DFT results

Q: What does HSE give for ordered Cs1.5K0.5AgP (space group Pm)?
A: The electron effective mass m* is 0.40 m_0.

Task: estimate the r2SCAN+SOC result for Cs2AgF3 (space group Immm).
Answer: electron effective mass m* 0.53 m_0